Simulation summary

r²SCAN predicts that the N-doped Σ3 (110) twist grain boundary of bcc Mo (interstitial site, solute coverage 1.19 atoms/nm²) has a shortest N-Mo distance of 2.02 Å, a Bader charge of the N solute of -1.55 e and an expansion normal to the boundary, relative to the clean one of 0.05 Å.